{"compound": "SiO2 on Si0.5Ge0.5(001) strained to Si", "system": "O atom (bonded to 2 Si at 1.62 to 1.64 Å with an angle of 132°; 3.1 Å from the defect's centre; 2.9 Å into the amorphous SiO2 from the interface) at an O vacancy (charge 0; 0.2 Å into the Si0.5Ge0.5 from the interface) in a stack", "method": "r2SCAN ΔSCF on HSE06 geometries", "remark": "atoms' shifts narrowly missed their lab check; one small model of the interface; the alloy is an ordered stand-in", "core-level O 1s binding-energy shift (relative to the same atom without the defect) [eV]": 0.03}
{"compound": "a-In–Ga–Zn–O with cation ratio In:Ga:Zn = 2:3:1", "system": "O atom (neighbours Ga at 1.89 Å (which has 5 O), Zn at 2.12 Å (5 O), In at 2.24 Å (6 O), In at 2.33 Å (6 O)), quenched sample no. 3, free of defects", "method": "HSE06 ΔSCF on r2SCAN geometries", "remark": "not checked against measurements; a learned potential made the glass", "core-level O 1s binding-energy shift (relative to its element's mean in the defect-free film) [eV]": -0.76}